DFT results

crystal  symmetry  theory  result
TaNb  Cmmm  GGA-PBEsol  DOS at E_F 1.425 states/eV per atom; mean Fermi velocity ⟨v_F⟩ 5.352 10⁵ m/s
AsNbSe4  Cmmm  revPBE  DOS at E_F 0.262 states/eV per atom